Calculated properties

Q: What does r²SCAN on r²SCAN+rVV10 geometries give for a surface Ru atom (bonded to O and 9 Ru, and to F of the adsorbate; 1.1 Å below the adsorbate-free surface's top heavy atom; one of 2 alike) beside reacted hexafluorobutadiene (split into F (on Ru) and C4F5 (on O and Ru)) on Ru(0001) surface with a 1/4 ML p(2×2) oxygen adlayer in hcp hollow sites (coverage = 0.99/nm2) (remark: other products may be lower)?
A: The Ru Bader charge (ground state) is 0.43 e and the Q_Bader of Ru (final state, incl. core-hole charge) is 0.10 e.

Task: estimate the r²SCAN on r²SCAN+rVV10 geometries result for a surface Ru atom (bonded to H, 6 Al and 4 Ru, and to C of the adsorbate; 0.1 Å above the adsorbate-free surface's top heavy atom) beside intact adsorbed C2H4 on bare (110) face of RuAl (coverage = 1.00/nm2).
Answer: Ru Bader charge (ground state) -1.61 e and Q_Bader of Ru (final state, incl. core-hole charge) -1.46 e